formula	system	theory	remark	result
uncoated NiAl(110) substrate	ordered monolayer of the phosphonic acid C12H27O3P (R-PO(OH)2 → RPO3H* + ½ H2, R = dodecyl)	optB88-vdW on rev-vdW-DF2 geometries	not checked against measurements; a small difference, which magnifies errors	incremental reaction energy per added molecule (3.46 → 4.33 nm⁻², negative if exothermic) -4.4 eV
uncoated rutile-phase TiO2(110)	ordered monolayer of the alcohol C4H10O (R-OH → RO* + H*, R = butyl, H* on a surface anion)	BEEF-vdW on rev-vdW-DF2 geometries	not checked against measurements; sensitive to the slab's thickness; a small difference, which magnifies errors; at one density or more, not every molecule is bonded to the surface; at one density or more, protons moved, so the layer isn't quite the equation's product	incremental reaction energy per added molecule (3.49 → 5.23 nm⁻², negative if exothermic) -0.5 eV
bare TiN(100)	ordered monolayer of the carboxylic acid C12H24O3 (R-COOH → RCOO* + ½ H2, R = 11-hydroxyundecyl)	r2SCAN+rVV10 on rev-vdW-DF2 geometries	not checked against measurements; a small difference, which magnifies errors	incremental reaction energy per added molecule (3.20 → 3.74 nm⁻², negative if exothermic) -3.7 eV; incremental reaction energy per added molecule (3.74 → 4.48 nm⁻², negative if exothermic) -3.5 eV
clean Cu(100)	ordered monolayer of the thiol C7H8S (R-SH → RS* + ½ H2, R = benzyl)	rev-vdW-DF2	not checked against measurements; without the metal adatoms that real thiolates bind; a small difference, which magnifies errors	incremental reaction energy per added molecule (3.94 → 4.51 nm⁻², negative if exothermic) -1.4 eV; incremental reaction energy per added molecule (4.51 → 5.26 nm⁻², negative if exothermic) -0.9 eV
uncoated RuO2(110) substrate	ordered monolayer of the phosphonic acid C8H19O3P (R-PO(OH)2 → RPO3H* + H*, R = octyl, H* on a surface anion)	optB88-vdW on rev-vdW-DF2 geometries	not checked against measurements; r2SCAN+rVV10's magnetism here may be an artefact; a small difference, which magnifies errors; at one density or more, without spin, though the layer may be magnetic	incremental reaction energy per added molecule (2.55 → 3.40 nm⁻², negative if exothermic) -2.5 eV
bare Ti(0001)	ordered monolayer of the amine C4H11N (R-NH2 → RNH2*, R = butyl)	optB88-vdW on rev-vdW-DF2 geometries	not checked against measurements; r2SCAN+rVV10's magnetism here may be an artefact; a small difference, which magnifies errors; at one density or more, without spin, though the layer may be magnetic	incremental reaction energy per added molecule (3.85 → 4.49 nm⁻², negative if exothermic) -1.3 eV; incremental reaction energy per added molecule (4.49 → 5.39 nm⁻², negative if exothermic) -0.9 eV
4H-SiC(0001), with one OH on each top Si atom	ordered monolayer of the silanetriol C6H8O3Si (O-H* + R-Si(OH)3 → O-Si(OH)2R* + H2O, R = phenyl)	r2SCAN+rVV10 on rev-vdW-DF2 geometries	not checked against measurements; on the hexagonally stacked one of this polytype's two terraces; the silanes aren't cross-linked; a small difference, which magnifies errors	incremental reaction energy per added molecule (3.49 → 4.07 nm⁻², negative if exothermic) 1.0 eV; incremental reaction energy per added molecule (4.07 → 4.88 nm⁻², negative if exothermic) 3.4 eV
uncoated rutile-phase GeO2(110)	ordered monolayer of the sulfonic acid C10H5F17O3S (R-SO3H → RSO3* + H*, R = 1H,1H,2H,2H-perfluorodecyl, H* on a surface anion)	optB88-vdW on rev-vdW-DF2 geometries	not checked against measurements; sensitive to the slab's thickness; a small difference, which magnifies errors	incremental reaction energy per added molecule (2.24 → 2.80 nm⁻², negative if exothermic) -3.6 eV; incremental reaction energy per added molecule (2.80 → 3.74 nm⁻², negative if exothermic) -2.0 eV